Simulation summary

PET-OMAD-S (machine-learned potential) gives HfZr3V3N7 (space group R3m) a c44 of 180.4 GPa and a ν_VRH of 0.278.
MACE-MPA-0 (machine-learned potential) predicts that Pd5Ag (space group C2/m) has a bulk modulus K of 131 GPa.